Calculated properties

MgNi5Al2 (space group I4/mmm), on the lattice of MgPt5Al2; DFT-PBEsol; calculated energy gap 0.00 eV
W2MoSe6 (space group P-6m2), at 2 GPa; GFN1-xTB (tight binding); calculated energy gap 1.04 eV
Ga2InPAs2 (space group Imm2); GW (G₀W₀@HSE06); calculated energy gap 1.63 eV
Mg3Y3PtCu2 (space group P-62m), at 4 GPa; DFT-PBEsol; calculated energy gap 0.00 eV
Nb2Ru3Sn2 (space group R3m), +1.5% shear strain between [1-100] and [11-20]; LAK; calculated energy gap 0.36 eV
RaCr2Bi2 (space group I4/mmm), -1% biaxial strain in the (110) plane; DFT-r2SCAN; calculated energy gap 0.00 eV
IrNi6Au (space group P4/mmm), on the lattice of IrNi6Cu; DFT-HSE06; calculated energy gap 0.00 eV
open-framework silicon (Si24), +3.38% shear strain between [010] and [100]; DFT-PBEsol; calculated energy gap 0.37 eV [experiment: unstrained Si (orthorhombic o-Si24 (CAS zeolite type), Cmcm): band gap = 1.3 eV (quasidirect, approximate)]
Ba3PbO4 (space group Cmmm); DFT-HSE06; calculated energy gap 3.17 eV
graţianite (MnBi2S4), spins alternating (001) planes; GW (G₀W₀@r2SCAN); calculated energy gap 1.59 eV
LiGaSTe (space group Cc); DFT-PBEsol; calculated energy gap 2.09 eV
Ba3Pb4 (space group Immm); DFT-PBEsol; calculated energy gap 0.00 eV